DFT results

At the MACE-MPA-0 (machine-learned potential) level, ZrTa2CN2 (No. 6) shows a bulk modulus of 245 GPa.